Simulation summary

Calculations on a defect pair of H at an interstitial site and Sc substituting for Si in 4H-silicon carbide (4H phase, q = -2, Si lattice site with 4 Si–C distances of 1.88–1.89 Å) with r²SCAN (remark: such values missed their lab check) yield an initial-state C 1s binding-energy shift from the perfect crystal (one atom 2.0 Å from the defect's centre) of -1.79 eV, an initial-state C 1s binding-energy shift from the perfect crystal (mean over 2 atoms 2.1 Å from the defect's centre) of -1.87 eV, an initial-state C 1s binding-energy shift from the perfect crystal (mean over 3 atoms 2.9 Å from the defect's centre) of -0.90 eV, an initial-state C 1s binding-energy shift from the perfect crystal (one atom 3.1 Å from the defect's centre) of -1.75 eV, an initial-state C 1s binding-energy shift from the perfect crystal (one atom 3.5 Å from the defect's centre) of -0.51 eV and an initial-state C 1s binding-energy shift from the perfect crystal (one atom 4.2 Å from the defect's centre) of -0.90 eV.